Relaxed structures from a DFT study of an adatom of O on free-standing monolayer 1T-HfSe2

They can include metastable forms and reference structures, such as a clean host or a free molecule. Learned potentials proposed many of the starting structures, and made any amorphous part.

A slab (Hf36OSe72, charge +1, net moment 1 μB), relaxed in HSE06:
109
Lattice="22.623 0 0 -11.3115 19.5921 0 0 0 19" pbc="T T F"
Se 5.667 1.095 7.73
Se 9.43 1.1 7.688
Se 13.197 1.105 7.713
Se 3.782 4.359 7.73
Se 7.557 4.362 7.701
Se 11.339 4.368 7.726
Se 1.861 7.592 7.71
Se 5.668 7.616 7.688
Se 9.452 7.635 7.726
Se -3.796 10.869 7.742
Se -0.032 10.857 7.687
Se 3.758 10.861 7.664
Se 7.556 10.876 7.713
Se -1.925 14.135 7.687
Se 1.857 14.133 7.65
Se 5.655 14.134 7.681
Se -3.805 17.407 7.71
Se -0.026 17.415 7.664
Se 3.757 17.421 7.681
Se 16.978 1.09 7.822
Se -0.028 4.31 7.829
Se 15.127 4.343 7.797
Se -1.901 7.585 7.766
Se 13.218 7.631 7.771
Se 16.976 7.602 7.791
Se 11.325 10.929 7.797
Se 15.072 10.9 7.791
Se -5.693 14.153 7.766
Se 9.433 14.158 7.822
Se -7.593 17.411 7.829
Se 7.565 17.429 7.821
Se 1.886 1.088 7.896
Se 18.884 4.301 7.87
Se 13.167 14.203 7.87
Se 20.824 0.987 8.085
Se 11.267 17.54 8.085
Hf 1.876 9.79 9.237
Hf 5.647 9.789 9.238
Hf -0.02 13.049 9.222
Hf 3.742 13.044 9.21
Hf -1.895 16.322 9.237
Hf 1.856 16.31 9.21
Hf 5.604 16.296 9.243
Hf -0.01 19.588 9.237
Hf 3.82 0.031 9.345
Hf 7.556 0.003 9.26
Hf 1.937 3.291 9.345
Hf 5.687 3.283 9.282
Hf 9.438 3.269 9.26
Hf 13.194 3.266 9.306
Hf 0.012 6.527 9.325
Hf 3.781 6.541 9.26
Hf 7.551 6.538 9.26
Hf 11.316 6.533 9.302
Hf 15.084 6.533 9.343
Hf -1.893 9.787 9.288
Hf 9.425 9.793 9.306
Hf 13.2 9.796 9.343
Hf 16.966 9.795 9.329
Hf 7.509 13.033 9.284
Hf -3.782 13.059 9.288
Hf -5.653 16.338 9.326
Hf 3.73 19.578 9.283
Hf 16.959 3.275 9.423
Hf -3.759 6.52 9.36
Hf 11.317 13.049 9.424
Hf -7.543 13.076 9.36
Hf 9.376 16.247 9.413
Hf 7.447 19.588 9.413
Hf -1.863 3.252 9.48
Hf -9.426 16.352 9.481
Hf 0.133 0.076 9.803
Se 7.575 2.183 10.826
Se 11.302 2.158 10.827
Se 9.423 5.44 10.832
Se 5.678 5.468 10.827
Se 0.014 8.734 10.842
Se 3.771 8.73 10.806
Se 7.52 8.708 10.827
Se -1.874 11.979 10.825
Se 1.87 11.972 10.784
Se 5.602 11.955 10.805
Se -3.741 15.236 10.842
Se -0.008 15.225 10.784
Se 3.711 15.203 10.783
Se -1.865 18.492 10.806
Se 1.843 18.466 10.805
Se 15.038 2.14 10.888
Se 3.854 2.224 10.895
Se 13.185 5.434 10.875
Se -1.868 5.497 10.947
Se 1.94 5.516 10.873
Se 16.962 5.456 10.936
Se -3.758 8.725 10.886
Se 11.299 8.7 10.875
Se 15.085 8.709 10.9
Se -5.634 11.974 10.886
Se 9.373 11.953 10.888
Se 13.207 11.961 10.936
Se 7.394 15.148 10.89
Se -7.484 15.226 10.948
Se 5.505 18.421 10.89
Se -5.564 18.513 10.873
Se 18.827 2.146 10.996
Se 11.273 15.231 10.997
Se 0.12 2.406 11.075
Se -9.166 18.493 11.075
O 10.259 18.982 11.117
Se 8.721 18.097 11.35

A slab (Hf36OSe72, charge -1, net moment 1 μB), relaxed in HSE06:
109
Lattice="22.623 0 0 -11.3115 19.5921 0 0 0 19" pbc="T T F"
Se 9.423 1.105 7.721
Se 13.186 1.101 7.688
Se 16.948 1.098 7.726
Se 11.279 4.369 7.726
Se 15.059 4.367 7.702
Se 18.835 4.365 7.727
Se -1.868 7.599 7.714
Se 13.167 7.639 7.726
Se 16.951 7.621 7.688
Se -3.763 10.867 7.676
Se 0.024 10.862 7.695
Se 3.79 10.873 7.744
Se 15.065 10.877 7.718
Se -5.657 14.139 7.692
Se -1.866 14.138 7.66
Se 1.916 14.139 7.695
Se -3.762 17.423 7.694
Se 0.019 17.416 7.676
Se 3.796 17.409 7.713
Se 5.651 1.088 7.815
Se 0.022 4.317 7.82
Se 7.497 4.344 7.796
Se 1.897 7.589 7.762
Se 5.647 7.604 7.788
Se 9.403 7.632 7.763
Se 7.549 10.899 7.788
Se 11.298 10.928 7.796
Se 5.687 14.153 7.762
Se 13.193 14.159 7.816
Se -7.564 17.427 7.825
Se 7.583 17.413 7.82
Se 20.729 1.092 7.875
Se 3.74 4.304 7.86
Se 9.453 14.2 7.86
Se 1.808 0.992 8.068
Se 11.356 17.527 8.068
Hf 11.313 0.001 9.247
Hf -5.656 9.793 9.246
Hf -1.884 9.793 9.244
Hf -3.752 13.048 9.224
Hf 0.012 13.054 9.232
Hf -1.864 16.317 9.224
Hf 1.888 16.326 9.244
Hf 15.058 0.009 9.262
Hf 18.798 0.033 9.334
Hf 9.426 3.267 9.308
Hf 13.177 3.275 9.26
Hf 16.93 3.286 9.276
Hf 20.682 3.294 9.335
Hf -0.016 6.529 9.322
Hf 7.54 6.533 9.344
Hf 11.303 6.536 9.304
Hf 15.063 6.542 9.26
Hf 18.833 6.546 9.263
Hf 1.888 9.789 9.289
Hf 5.656 9.795 9.326
Hf 9.423 9.795 9.343
Hf 13.195 9.795 9.308
Hf -7.514 13.036 9.294
Hf 3.777 13.061 9.289
Hf -5.61 16.3 9.258
Hf 5.648 16.341 9.322
Hf -3.735 19.58 9.299
Hf 3.866 -0.001 9.411
Hf 5.665 3.273 9.418
Hf 3.759 6.52 9.356
Hf 11.309 13.049 9.418
Hf 7.544 13.076 9.356
Hf -9.378 16.247 9.416
Hf 1.863 3.254 9.462
Hf 9.424 16.35 9.463
Hf 22.487 0.076 9.766
Se 11.317 2.165 10.831
Se 15.047 2.187 10.825
Se 13.195 5.443 10.84
Se 16.94 5.467 10.825
Se -3.773 8.729 10.811
Se -0.015 8.732 10.841
Se 15.095 8.709 10.83
Se -5.608 11.954 10.821
Se -1.873 11.972 10.793
Se 1.873 11.979 10.83
Se -3.718 15.207 10.795
Se 0.006 15.228 10.793
Se 3.741 15.238 10.84
Se -1.843 18.47 10.823
Se 1.866 18.495 10.811
Se 7.578 2.151 10.896
Se 18.767 2.225 10.883
Se 9.433 5.438 10.878
Se -1.94 5.512 10.87
Se 1.866 5.492 10.938
Se 5.656 5.457 10.937
Se 3.757 8.725 10.881
Se 7.533 8.712 10.897
Se 11.319 8.704 10.877
Se 5.634 11.975 10.881
Se 9.414 11.965 10.937
Se 13.239 11.954 10.894
Se -7.404 15.148 10.899
Se 7.487 15.229 10.938
Se -5.512 18.428 10.9
Se 5.567 18.515 10.869
Se 3.785 2.152 10.988
Se 11.34 15.238 10.99
Se -0.121 2.399 11.055
Se 9.171 18.496 11.056
O -10.275 18.986 11.102
Se -8.732 18.108 11.34
